Calculated properties

Crystal & Symmetry & System & Theory & Result \\
\hline
hexagonal Ti$_3$In$_3$Al$_2$ intermetallic & P$\bar{6}$2m & (10$\bar{1}$0) surface plane, 12.8 Å slab & r2SCAN & average nearest-neighbour interatomic distance 2.768 angstrom; film thickness measured between the outermost atomic centers 11.15 angstrom; minimum interatomic distance 2.652 angstrom \\
CsPdO6I & P312 & - & HSE06 & calculated E$_g$ (direct) 3.378 eV \\